{"formula": "Te2Se", "sg": "R3m", "case": "(0001) in-plane biaxial strain of +1.2%", "xc": "GW (G0W0 from r2SCAN)", "calculated Eg [eV]": 0.6}
{"formula": "NiCrYBaO5", "sg": "P4mm", "xc": "PBEsol", "total magnetic moment per atom [μ_B/atom]": 0.3}
{"formula": "NiSr3", "sg": "P6_322", "xc": "HSE06", "remark": "doubtful: the average over energy may be far from the value at the Fermi level itself, and can even change the other way", "electronic DOS in a window of about ±0.2 eV centered on the Fermi energy [states/eV per atom]": 0.478}
{"formula": "NiCoSi2", "sg": "Pmc2_1", "case": "(001) in-plane biaxial strain of -0.5%", "xc": "PBEsol", "V/N [Å³ per atom]": 12}
{"formula": "K3In2Br5", "sg": "I4/mmm", "xc": "PET-OMat-S (machine-learned potential)", "bulk modulus [GPa]": 15}
{"formula": "CoPd6", "sg": "C2/m", "xc": "HSE06", "electronic DOS in a window of about ±0.2 eV centered on the Fermi energy [states/eV per atom]": 0.472, "spin polarization ratio near the Fermi energy [%]": -48.90, "largest local magnetic moment (spin contribution) [Bohr magnetons]": 2.589}
{"formula": "Al4Ru2PtCo", "sg": "P4mm", "xc": "HSE06", "remark": "doubtful: it includes the strain energy of another functional's geometry", "ΔHf [eV/atom]": -0.9}
{"formula": "AlInAsSb", "sg": "Pmc2_1", "xc": "MS2", "calculated lowest direct band-gap energy E_dir [eV]": 0.634}
{"formula": "Al11Ti5", "sg": "P4mm", "case": "under uniaxial strain of +3.6% in the [110] direction, other dimensions fixed", "xc": "MACE-MPA-0 (machine-learned potential)", "energy difference ΔE with respect to the unstrained lattice [meV per atom]": 13.79, "uniaxial normal stress (compression negative) [GPa]": 7.278}
{"formula": "HgCdCu4Cl8", "sg": "Amm2", "xc": "r2SCAN+D3(BJ)", "remark": "doubtful: it includes the strain energy of another functional's geometry", "ΔHf [eV/atom]": -0.7}
{"formula": "NbHfSrNaO6", "sg": "F-43m", "case": "(001) in-plane biaxial strain of +3%", "xc": "LAK", "energy difference ΔE with respect to the unstrained lattice [meV per atom]": 28.33, "⟨σ∥⟩ (tension positive) [GPa]": 10.74}
{"formula": "Mo2W3Ta2", "sg": "R-3m", "xc": "r2SCAN+SOC", "electronic DOS in a window of about ±0.2 eV centered on the Fermi energy [states/eV per atom]": 0.375}
{"formula": "TlKI2", "sg": "R-3m", "xc": "SevenNet-0 (machine-learned potential)", "polycrystalline shear modulus in the Voigt-Reuss-Hill approximation [GPa]": 2.99, "E_VRH [GPa]": 8.28, "elastic constant C11 [GPa]": 16.68, "elastic constant C12 [GPa]": 8.52, "elastic constant C13 [GPa]": 11.47, "elastic constant C33 [GPa]": 12.80}
{"formula": "SrPb2SnTe3S", "sg": "Pm", "case": "-1% uniaxial strain along [100]", "xc": "LAK", "electron effective mass m* [m0]": 0.31}
{"formula": "Be3ZnS3Te", "sg": "Pm", "xc": "PBE0", "absorption edge at α = 10 μm⁻¹ [eV]": 5.146, "589 nm reflectivity [%]": 16.72, "RI at 589 nm": 2.384, "Im(ñ) at 589 nm": 0.000, "RI at 193 nm": 3.467, "Im(ñ) at 193 nm": 0.978}
{"formula": "CuCs2AsCl6", "sg": "Fm-3m", "xc": "r²SCAN", "ΔHf [eV/atom]": -1.4}